Simulation summary

Bi₄Si₃Se₁₂ (space group No. 220), (110) face by r2SCAN meta-GGA (remark: perhaps lowered by a distortion) -> surface energy 0.10 J/m²
ζ-V2O5 (space group C2/m) by r2SCAN+D4 -> bulk modulus 58 GPa; vs lab value: V2O5 (Pmmn): bulk modulus 50 GPa
ZrTe₂O₈ (space group No. 15) by r2SCAN meta-GGA -> bulk modulus 155 GPa
sodium aluminate (NaAlO₂) (space group No. 8) by derived from HSE06, and from the study of self-trapping (r2SCAN, with the carrier's self-interaction removed), with any spin-orbit correction -> theoretical band gap, with any spin-orbit shift, less the depth of the self-trapped hole's level 2.16 eV
NaSrPd4Si4 (space group P4/mmm), (001) surface, sites: 2 by RPA, on RPBE's structures -> adsorption energy of H in the RPA -0.16 eV, adsorption energy of CO in the RPA -0.07 eV, adsorption energy of H less that of CO in the RPA -0.09 eV
strontium scandium oxide (Sr₃Sc₄O₉) (space group No. 146), (011̄2) face by r2SCAN meta-GGA -> surface energy 1.09 J/m²
Al₆KCsO₄N₄ (space group No. 21) by r2SCAN meta-GGA -> bulk modulus 124 GPa
Sr₃SbBr₃ (space group No. 221), (110) face by r2SCAN meta-GGA -> surface energy 0.42 J/m²